Calculated properties

## monoclinic C12H19NO7 in P21
r2SCAN+rVV10 results
mean C Bader volume: 6.9 Å3
mean H Bader volume: 5.9 Å3
mean O Bader volume: 14.9 Å3
mean N Bader volume: 12.9 Å3

## orthorhombic Cr3NiB6 in Amm2
r²SCAN results
mean Cr Bader volume: 8.3 Å3
mean Ni Bader volume: 9.5 Å3
mean B Bader volume: 7.5 Å3